First-principles data

crystal & symmetry & method & remark & heat of formation [eV per atom] \\
\hline
magnesium silver molybdenum selenide (MgAg$_{2}$MoSe$_{4}$) & I$\bar{4}$, no. 82 & PBEsol & not the ground state & -0.26 \\